{"compound": "amorphous InGaZnO4 of low density (5.53 g/cm³)", "system": "Ga atom (bonded to 4 O at 1.82 to 1.93 Å), defect-free, quenched sample 1", "method": "HSE06 on r2SCAN geometries", "remark": "such values missed their lab check; a learned potential made the glass", "⁷¹Ga QCC (C_Q) [MHz]": 19.2}
{"compound": "amorphous SiO2", "system": "reaction Si-O + HF → Si-F + H-O of one molecule with one Si-O bond, at one 1.65 Å bond picked for a low product, with the attacked Si bonded to 4 O, and the leaving O to 2 Si at an angle of 157° to the bond, at the transition state", "method": "r2SCAN+rVV10", "remark": "a learned potential made the glass", "magnitude of the imaginary frequency with all other glass atoms fixed [cm^-1]": 356, "Si(attacked)–O(leaving) distance [Å]": 1.84, "internuclear distance r between the attacked silicon and the fluorine of the attacking molecule [Å]": 1.99, "distance between the F of the molecule and the transferred H [Å]": 1.09, "O(leaving)–H(transferred) distance [Å]": 1.28}